When hexagonal CuAlO₂(10-10)/cubic GaP(110) is calculated with r2SCAN+rVV10 with HSE06 band edges, the valence band offset (film relative to the substrate) is -0.89 eV and the conduction band offset (film relative to the substrate) is 0.40 eV. When Ag(111) on AlN(10−10) (wurtzite structure) is calculated with r2SCAN+rVV10 with HSE06 band edges, the Φ_Bn is 3.15 eV. We ran r2SCAN+rVV10 with HSE06 band edges on trigonal HfS₂(0001)/tetragonal RbAlF₄(100) and found that its valence band offset (film relative to the substrate) is 2.94 eV and its conduction band offset (film relative to the substrate) is -4.88 eV. We ran r2SCAN+rVV10 on tetragonal CuBSe₂(110) covered by monoclinic CoGe(100) and found that its minimum distance across the interface d_min is 2.08 Å and its dipole potential step across the interface is 0.33 eV.